RuO2 adsorbed on Ru(10-11) was studied in detailed balance with unit sticking on RPBE//rev-vdW-DF2 (remark: the same calculation in rev-vdW-DF2 missed its lab check on binding energies), where its log10 of the desorption rate constant in s⁻¹ (200 °C) equals -31.8, its log10 of the desorption rate constant in s⁻¹ (300 °C) equals -23.1 and its log10 of the desorption rate constant in s⁻¹ (400 °C) equals -17.0.
Within detailed balance with unit sticking on optB88-vdW//rev-vdW-DF2, Si2H6 adsorbed on Si-terminated NiSi2(111) (remark: the same calculation in rev-vdW-DF2 missed its lab check on binding energies) is found to have a log10 of the desorption rate constant in s⁻¹ (200 °C) of 11.0, a log10 of the desorption rate constant in s⁻¹ (300 °C) of 11.6 and a log10 of the desorption rate constant in s⁻¹ (400 °C) of 12.0.
Within detailed balance with unit sticking on rev-vdW-DF2, Al(C2H5)Cl2 adsorbed on Al-terminated Al3Ta(110) (remark: this method missed its lab check on binding energies) is found to have a log10 of the desorption rate constant in s⁻¹ (200 °C) of -3.6, a log10 of the desorption rate constant in s⁻¹ (300 °C) of 0.1 and a log10 of the desorption rate constant in s⁻¹ (400 °C) of 2.7.
Within detailed balance with unit sticking on RPBE//rev-vdW-DF2, adsorbed cyclo-C(CH3)CH2CH2CH2CH on the (211) surface of iridium (remark: the same calculation in rev-vdW-DF2 missed its lab check on binding energies) is found to have a log10 of the desorption rate constant in s⁻¹ (200 °C) of 9.1, a log10 of the desorption rate constant in s⁻¹ (300 °C) of 10.6 and a log10 of the desorption rate constant in s⁻¹ (400 °C) of 11.7.
PF3 adsorbed on Mo/N-terminated β-Mo2N(001) was studied in detailed balance with unit sticking on optB88-vdW//rev-vdW-DF2 (remark: the same calculation in rev-vdW-DF2 missed its lab check on binding energies; some starts fell apart, so it may be short-lived), where its log10 of the desorption rate constant in s⁻¹ (200 °C) equals 1.4, its log10 of the desorption rate constant in s⁻¹ (300 °C) equals 4.0 and its log10 of the desorption rate constant in s⁻¹ (400 °C) equals 5.8.
CH2CNH on Al-terminated RuAl(100) was studied in detailed balance with unit sticking on r2SCAN+rVV10//rev-vdW-DF2 (remark: the same calculation in rev-vdW-DF2 missed its lab check on binding energies), where its log10 of the desorption rate constant in s⁻¹ (200 °C) equals -6.6, its log10 of the desorption rate constant in s⁻¹ (300 °C) equals -2.3 and its log10 of the desorption rate constant in s⁻¹ (400 °C) equals 0.7.
SiClF3 adsorbed on Si-terminated Mo3Si(110) was studied in detailed balance with unit sticking on rev-vdW-DF2 (remark: this method missed its lab check on binding energies), where its log10 of the desorption rate constant in s⁻¹ (200 °C) equals 13.3, its log10 of the desorption rate constant in s⁻¹ (300 °C) equals 13.6 and its log10 of the desorption rate constant in s⁻¹ (400 °C) equals 13.8.
Within detailed balance with unit sticking on optB88-vdW//rev-vdW-DF2, CH3I on Si-terminated CoSi2(111) (remark: the same calculation in rev-vdW-DF2 missed its lab check on binding energies) is found to have a log10 of the desorption rate constant in s⁻¹ (200 °C) of 11.3, a log10 of the desorption rate constant in s⁻¹ (300 °C) of 11.9 and a log10 of the desorption rate constant in s⁻¹ (400 °C) of 12.3.
the Al(CH3CH(CH2)CH3)2Cl surface species on the (Al,Ir)-terminated IrAl(110) facet was studied in detailed balance with unit sticking on optB88-vdW//rev-vdW-DF2 (remark: the same calculation in rev-vdW-DF2 missed its lab check on binding energies; an adsorbate has partly split), where its log10 of the desorption rate constant in s⁻¹ (200 °C) equals -5.4, its log10 of the desorption rate constant in s⁻¹ (300 °C) equals -1.1 and its log10 of the desorption rate constant in s⁻¹ (400 °C) equals 1.8.
the Al-terminated γ-TiAl(110) surface with adsorbed Al(N(CH3)2)Cl2 was studied in detailed balance with unit sticking on RPBE//rev-vdW-DF2 (remark: the same calculation in rev-vdW-DF2 missed its lab check on binding energies), where its log10 of the desorption rate constant in s⁻¹ (200 °C) equals 4.8, its log10 of the desorption rate constant in s⁻¹ (300 °C) equals 7.1 and its log10 of the desorption rate constant in s⁻¹ (400 °C) equals 8.7.
MoI4/MoSi2(10-11) (hexagonal phase, Si termination) was studied in detailed balance with unit sticking on rev-vdW-DF2 (remark: this method missed its lab check on binding energies; the surface itself rearranges), where its log10 of the desorption rate constant in s⁻¹ (200 °C) equals -19.0, its log10 of the desorption rate constant in s⁻¹ (300 °C) equals -12.4 and its log10 of the desorption rate constant in s⁻¹ (400 °C) equals -7.8.
Within detailed balance with unit sticking on r2SCAN+rVV10//rev-vdW-DF2, Al(N(CH3)2)Cl2 adsorbate on CoAl(110) with mixed Al/Co termination (remark: the same calculation in rev-vdW-DF2 missed its lab check on binding energies; some starts fell apart, so it may be short-lived; the slab's lower magnetic state isn't used) is found to have a log10 of the desorption rate constant in s⁻¹ (200 °C) of -8.0, a log10 of the desorption rate constant in s⁻¹ (300 °C) of -3.5 and a log10 of the desorption rate constant in s⁻¹ (400 °C) of -0.3.